Simulation summary

Within r2SCAN+rVV10 with HSE06 band edges, a Sn(100) contact to rhombohedral BaTiO3(11-20) (remark: this method failed a lab check: a barrier's change between two metals on one substrate) is found to have an electron barrier of 0.191 eV and a hole barrier of 3.48 eV.
rhombohedral BaTiO3(11-20) with a SiO2(100) (P4_12_12) overlayer was studied in r2SCAN+rVV10 with HSE06 band edges, where its valence offset (film less substrate) equals -1.58 eV and its conduction offset (film less substrate) equals 2.31 eV.
hexagonal CdS(10-10) covered by SrIn2P2(0001) was studied in r2SCAN+rVV10, where its work of separation equals 1.30 J/m², its shortest distance across equals 2.54 Å and its interface dipole equals -0.489 eV.
PtS(101) covered by MoP(10-10) was studied in r2SCAN+rVV10, where its shortest distance across equals 2.22 Å and its interface dipole equals 0.307 eV.
Sr3PtSn3 in Imm2 was studied in r²SCAN, where its magnetic moment equals 0.00 μB/atom.
Within r2SCAN+rVV10, CaO2(001) covered by P(010) is found to have a work of separation of 1.24 J/m², a shortest distance across of 1.50 Å and an interface dipole of -0.563 eV.
BaSnO3(110) covered by KNdS2(10-14) was studied in r2SCAN+rVV10, where its work of separation equals 0.842 J/m², its shortest distance across equals 2.37 Å and its interface dipole equals -0.0571 eV.
Within r2SCAN+rVV10, ZnAl2Se4(100) covered by cubic ZnS(110) is found to have a work of separation of 0.220 J/m², a shortest distance across of 2.39 Å and an interface dipole of -0.589 eV.
Cu(001) in contact with HfO2(210) (polar orthorhombic hafnia type) was studied in r2SCAN+rVV10 (remark: this method failed a lab check: a work of adhesion's change between two substrates), where its work of separation equals 1.23 J/m², its work of adhesion (at most twice the metal's surface energy) equals 1.23 J/m² and its contact angle equals 113 degrees.
SnO2(100) with a Sr2Ta2O7(010) overlayer was studied in r2SCAN+rVV10 with HSE06 band edges, where its valence offset (film less substrate) equals 1.21 eV and its conduction offset (film less substrate) equals 2.71 eV.
SiO2(101) (P4_12_12) covered by Si2N2O(010) was studied in r2SCAN+rVV10, where its shortest distance across equals 1.62 Å.
Cr5B3(001) covered by TaIr3(100) was studied in r2SCAN+rVV10, where its work of separation equals 6.89 J/m², its shortest distance across equals 2.45 Å and its contact potential equals 0.608 eV.
Cu(100) covered by Ti3Ge(100), coincidence cell 2 was studied in r2SCAN+rVV10, where its work of separation equals 3.23 J/m², its shortest distance across equals 2.41 Å and its contact potential equals -0.743 eV.
Within r2SCAN with HSE06 band edges, Mn3Sr/a-HfO2 (remark: a learned potential made the glass; doubtful) is found to have a hole barrier of 4.62 eV.
Within r²SCAN, a solid solution of zirconium in copper at a temperature of 850 K is found to have a free energy of segregation to grain boundaries of -0.992 eV, a segregation energy at the deepest site of -1.22 eV and a volume added per dissolved atom of 11.8 Å³.
Fm-3m ZrB12(111) on R-3m TlSbTe2(0001) was studied in r2SCAN+rVV10 (remark: this method failed a lab check: work of separation), where its work of separation equals 0.615 J/m².
Fm-3m ZrO2(110) on R-3m RbDyO2(10-14), fit 2 was studied in r2SCAN+rVV10 with HSE06 band edges (remark: 4f levels left out), where its valence offset (film less substrate) equals 0.239 eV and its conduction offset (film less substrate) equals 0.198 eV.
Within r2SCAN+rVV10 with HSE06 band edges, a HfN(100) contact to HoNiSb(100) (remark: this method failed a lab check: a barrier's change between two metals on one substrate; 4f levels left out) is found to have an electron barrier of -0.0187 eV and a hole barrier of 0.433 eV.
Within r2SCAN+rVV10 with HSE06 band edges, Ir(111) in contact with rock salt-type LiF(001) is found to have an electron barrier of 7.44 eV.
cubic ZnS(110) covered by SrN2O6(110), coincidence cell 2 was studied in r2SCAN+rVV10, where its work of separation equals 0.378 J/m², its shortest distance across equals 2.16 Å and its interface dipole equals -0.536 eV.
Within a dielectric-dependent hybrid+SOC, the β-AlGaO3/β-Al0.5Ga1.5O3 heterojunction, (001) orientation, at the in-plane lattice constant of β-Ga2O3 is found to have an electron barrier from the first layer into the second of -0.494 eV, a calculated first layer's gap of 6.04 eV and a calculated second layer's gap of 5.39 eV.
Experimentally, CaCrO4 (I41/amd) has a bulk modulus of 103.7 GPa. zircon-type calcium chromate was studied in r2SCAN+rVV10, where its bulk modulus equals 85 GPa.
Mg3Nb6O11(10-10) with a GdVO4(100) overlayer was studied in r2SCAN+rVV10 with HSE06 band edges (remark: 4f levels left out), where its valence offset (film less substrate) equals -3.69 eV and its conduction offset (film less substrate) equals -0.412 eV.
Ca3SnO(100) covered by NbSb2(10-1) was studied in r2SCAN+rVV10 (remark: this method failed a lab check: work of separation), where its work of separation equals 1.06 J/m².